Calculations on Y2SiO5 (C2/c) with DD-RSH-CAM with spin-orbit coupling yield a calculated bandgap of 8.14 eV.